DFT results

With r2SCAN+rVV10, we obtain for the initially clean α-Al2O3(0001) surface after adsorption of 0.7 HF molecules per nm² (1.37 nm² cell) a number of severed backbonds in the slab cell of 0.0.